First-principles data

[PBEsol] orthorhombic Si2CGe in #31, -0.75% (001) biaxial strain: electronic density of states near the Fermi level (within about 0.2 eV) = 0.145 states/eV per atom, strain energy Es = 1.267 meV per atom, mean in-plane stress σ∥ (positive = tensile) = -1.538 GPa
[r²SCAN] ZrSe2, two-dimensional structure, with the lattice vectors of VSe2: electronic density of states near the Fermi level (within about 0.2 eV) = 0.272 states/eV per atom
[PBE] tetragonal TiAl in #129, +1% uniaxial strain parallel to [110]: electronic density of states near the Fermi level (within about 0.2 eV) = 0.925 states/eV per atom
[r²SCAN] Fe2Co2Ni in R3m: electronic density of states near the Fermi level (within about 0.2 eV) = 0.774 states/eV per atom, spin polarisation in the vicinity of the Fermi level = -66.29 %, largest local spin magnetic moment μ_spin = 2.824 μ_B
[PBEsol] tetragonal Fe2Sb in #129: electronic density of states near the Fermi level (within about 0.2 eV) = 0.819 states/eV per atom, spin polarisation in the vicinity of the Fermi level = -31.77 %, largest local spin magnetic moment μ_spin = 2.500 μ_B
[PBE] orthorhombic Fe3Ni3Si2 in #47, +1% (100) biaxial strain: electronic density of states near the Fermi level (within about 0.2 eV) = 0.649 states/eV per atom, spin polarisation in the vicinity of the Fermi level = -50.56 %, largest local spin magnetic moment μ_spin = 2.184 μ_B, strain energy Es = 1.131 meV per atom, mean in-plane stress σ∥ (positive = tensile) = 1.521 GPa
[PBEsol] orthorhombic W4Mo3 in #42, -2% uniaxial strain parallel to [010]: electronic density of states near the Fermi level (within about 0.2 eV) = 0.508 states/eV per atom, strain energy Es = 7.367 meV per atom, uniaxial stress (tension positive) = -7.459 GPa
[optB86b-vdW] cubic ScPb2PS6 in #225: electronic density of states near the Fermi level (within about 0.2 eV) = 0.480 states/eV per atom